DFT results

Calculations on KTbP2O7·2H2O (P21/c, #14) with r²SCAN yield an electrons per atom (filled shells, K 3p) of 6.0, a band centre from the valence band top (filled shells, K 3p) of -10.97 eV, an electrons per atom (filled shells, Tb 5d) of 1.2, a band centre from the valence band top (filled shells, Tb 5d) of -3.44 eV, an electrons per atom (filled shells, H 1s) of 0.4 and a band centre from the valence band top (filled shells, H 1s) of -6.70 eV. With r²SCAN, we obtain for La2PdPt4Si3 (P-4m2, #115) an electrons per atom (filled shells, La 5d) of 2.1, a band centre from the Fermi level (filled shells, La 5d) of -3.00 eV, an electrons per atom (filled shells, La 4f) of 0.2, a band centre from the Fermi level (filled shells, La 4f) of -2.26 eV, an electrons per atom (filled shells, Pd 4d) of 9.3 and a band centre from the Fermi level (filled shells, Pd 4d) of -2.89 eV. With r2SCAN+rVV10, we obtain for K3Bi2PuTe6 (C2/m, #12) an electrons per atom (filled shells, K 3p) of 6.0, a band centre from the valence band top (filled shells, K 3p) of -13.93 eV, an electrons per atom (filled shells, Bi 6s) of 2.0, a band centre from the valence band top (filled shells, Bi 6s) of -10.48 eV, an electrons per atom (filled shells, Bi 6p) of 2.4 and an electrons per atom (filled shells, Pu 6d) of 2.1. Calculations on Mg14GaBi (Amm2) with r²SCAN yield an electrons per atom (filled shells, Ga 4s) of 1.8, a band centre from the Fermi level (filled shells, Ga 4s) of -5.81 eV, an electrons per atom (filled shells, Ga 4p) of 3.1, a band centre from the Fermi level (filled shells, Ga 4p) of -2.78 eV, an electrons per atom (filled shells, Bi 6s) of 1.9 and a band centre from the Fermi level (filled shells, Bi 6s) of -11.45 eV. Calculations on Ra2Ce2O5 (Pbam, #55) with r2SCAN+U yield an electrons per atom (filled shells, Ce 5d) of 1.4, a band centre from the valence band top (filled shells, Ce 5d) of -4.37 eV, an electrons per atom (filled shells, Ce 4f) of 1.1, a band centre from the valence band top (filled shells, Ce 4f) of -0.78 eV, an electrons per atom (filled shells, O 2p) of 4.9 and a band centre from the valence band top (filled shells, O 2p) of -3.87 eV. Calculations on NbFe4Ru (F-43m, #216) with r²SCAN yield an electrons per atom (filled shells, Nb 4d) of 4.3, a band centre from the Fermi level (filled shells, Nb 4d) of -2.71 eV, an electrons per atom (filled shells, Fe 3d) of 6.7, a band centre from the Fermi level (filled shells, Fe 3d) of -2.79 eV, an electrons per atom (filled shells, Ru 4d) of 7.3 and a band centre from the Fermi level (filled shells, Ru 4d) of -2.57 eV. With r²SCAN, we obtain for ZrAu (P4/mmm, #123) an electrons per atom (filled shells, Zr 4d) of 3.1, a band centre from the Fermi level (filled shells, Zr 4d) of -2.15 eV, an electrons per atom (filled shells, Au 5d) of 9.5 and a band centre from the Fermi level (filled shells, Au 5d) of -5.15 eV. With r²SCAN, we obtain for Ni2ZrAl (Fm-3m, #225) an electrons per atom (filled shells, Ni 3d) of 8.9, a band centre from the Fermi level (filled shells, Ni 3d) of -2.18 eV, an electrons per atom (filled shells, Zr 4d) of 3.2, a band centre from the Fermi level (filled shells, Zr 4d) of -2.93 eV, an electrons per atom (filled shells, Al 3p) of 2.6 and a band centre from the Fermi level (filled shells, Al 3p) of -3.28 eV.